Computed values

Crystal & Symmetry & Theory & Remark & Relative energy vs. the R3c polymorph [meV atom⁻¹] \\
\hline
lithium niobate & Cmcm & MS2 & doubtful: it includes the strain energy of another functional's geometry & 149.6 \\